a fit to the RPA's screening (on r2SCAN's bands) run on HfO2 (Pca21) finished: inverse range of the dielectric screening = 1.52 Å⁻¹
phonons alone in r2SCAN, at 300 K run on Th-Pd compound Th₅Pd₂ (C2/c, #15) finished: electron MFP at 300 K from r²SCAN = 1.5 nm
r2SCAN run on Ca-Cu-Ga compound Ca₂Cu₂Ga (Immm, #71) finished: volume = 20.5 Å3/atom
r2SCAN run on Sc-Ir-Cu compound Sc₃Ir₂Cu (Cmmm, #65) finished: width of the photon-energy interval showing hyperbolic behaviour = 0.00 eV, chroma = 12, L* = 75, color coordinate a* = 5, CIE b* = 11, minimum principal-axis plasma energy ħω_p,min = 4.36 eV
HSE06 run on scandium vanadium oxide (ScV₃O₉) (P2₁/m, #11) finished: magnetic moment = 0.00 Bohr magnetons per atom
r2SCAN run on Ta-Al compound Ta₃Al (Pm3̄n, #223) finished: √⟨v_F²⟩ = 3.21 10⁵ m/s, plasma frequency for light polarized along a = 4.60 eV, intraband plasma frequency for b-axis polarisation = 4.60 eV, ħω_p,c = 4.60 eV
a learned potential, on slabs that it relaxed and DFT didn't run on Zr-Rh-Cu compound Zr₂RhCu (P2₁/m, #11) finished: ⟨γ⟩_Wulff (MLIP-relaxed slabs, not DFT-relaxed) = 2.07 J/m^2, fractional contribution of the dominant facet family to the Wulff surface area, using MLFF-relaxed rather than DFT-relaxed slabs = 15 %, flatness of the equilibrium crystal shape from slabs relaxed with a machine-learning potential rather than DFT = 1.04, elongation of the equilibrium crystal shape from slabs relaxed with a machine-learned potential rather than DFT = 1.05, sphericity Ψ of the Wulff construction from slabs optimized with a machine-learned interatomic potential and not with DFT = 0.96
r2SCAN run on Y2O2Te (I4/mmm) finished: volume = 19.2 Å3/atom
HSE06 run on barium silver scandium oxide (Ba₂AgScO₄) (P4/mmm, #123) finished: volume = 17.9 Å3/atom
r2SCAN run on sodium samarium selenide (NaSmSe₂) (R3̄m, #166) finished: mass per unit volume = 5.16 g/cm^3, energy relative to competing phases = -127 meV/atom
r2SCAN run on La-Pt-Al compound LaPtAl₄ (Cmcm, #63) finished: E_form = -0.79 eV/atom
PBEsol run on Sc2Ni12P7 (P-6) finished: bulk modulus B = 204 GPa